{"formula": "WNi2", "sg": "I4/mmm", "xc": "HSE", "V/N [Å³/atom]": 12.1}
{"formula": "Zn₂ScPN₄", "sg": "I4̄, No. 82", "xc": "GGA-PBEsol", "calculated density [g/cm³]": 4.845, "⟨d_NN⟩ [Å]": 1.808, "unit cell dimension a [Å]": 4.462, "c [Å]": 9.047, "mean Sc-site bond distance (CN = 4) [Å]": 2.065}